DFT results

r2SCAN run on aluminium antimonate [I41md] finished: mean phonon frequency ⟨ω⟩ for Al atoms = 401 1/cm, mean phonon frequency ⟨ω⟩ for Sb atoms = 252 1/cm, mean phonon frequency ⟨ω⟩ for O atoms = 515 1/cm